harmonic transition-state theory on rev-vdW-DF2 run on elementary step AlH(CH3)2* → Al(CH3)2* + H* on the Al/Ni-terminated NiAl(110) surface precovered by 3.0 Me-amd nm⁻², 1.64 nm² cell, Me-amd: N,N'-dimethylacetamidinate (remark: this method missed its lab check on clean surfaces' barriers) finished: log10 of the forward rate constant in s⁻¹ at 200 °C = 12.9, log10 of the forward rate constant in s⁻¹ at 300 °C = 12.9, log10 of the forward rate constant in s⁻¹ at 400 °C = 12.9, 300 °C reverse rate constant per site at unit coverages, log10(k/s⁻¹) = 8.1, log10 of the reactive uptake coefficient at 300 °C, excluding site blocking by the layer = 0.0
harmonic transition-state theory on rev-vdW-DF2 run on reaction Ni(CH3NC(CH3)NCH2)(Me-amd)* → Ni(Me-amd)* + CH3NC(CH3)NCH2* on Al-terminated Ni2Al3(10-11), Me-amd: N,N'-dimethylacetamidinate (remark: this method missed its lab check on barriers) finished: log10 of the forward rate constant in s⁻¹ at 200 °C = 4.7, log10 of the forward rate constant in s⁻¹ at 300 °C = 6.3, log10 of the forward rate constant in s⁻¹ at 400 °C = 7.5, 300 °C reverse rate constant per site at unit coverages, log10(k/s⁻¹) = -0.1